Compound	Case	Theory	Remark	Log10 of the net rate per site in s⁻¹, ignoring competing reactions (150 °C)	Log10 of the net rate per site in s⁻¹, ignoring competing reactions (250 °C)	Log10 of the net rate per site in s⁻¹, ignoring competing reactions (350 °C)
amorphous HfO2 surface with an OH density of 6.7 nm⁻²	reaction O-H* + Hf(NMe2)4 → O-Hf(NMe2)3* + HNMe2 (Hf(NMe2)4 = tetrakis(dimethylamido)hafnium) at a full inhibitor layer of bis(dimethylamino)dimethylsilane (bound by SiMe2(NMe2)2 + H* → SiC4H12N* + C2H7N; 1.7 per nm²), 1.19 nm² supercell, gas pressure 10 Pa	transition-state theory on HSE06-D3(BJ)//r2SCAN+rVV10	not checked against measurements; from a constrained structure, not a true saddle; includes a rearrangement of the surface; one patch of a glass that a learned potential made; the top may be a constrained point on the way into the layer; with estimated vibrations	-8.0	-7.8	-7.6
clean (110) surface of tungsten	reaction Hf(NMe2)4 → Hf(NMe2)3* + NMe2* (Hf(NMe2)4 = tetrakis(dimethylamido)hafnium) at a full inhibitor layer of 1-octanethiol (bound by OctSH → C8H17S* + ½ H2; 6.1 per nm²), 1.48 nm² supercell, gas pressure 10 Pa	transition-state theory on r2SCAN+rVV10	not checked against measurements; from a constrained structure, not a true saddle; the final products' energy is unknown; the inhibitors move aside, over an unknown barrier; with estimated vibrations	-176.1	-143.8	-121.8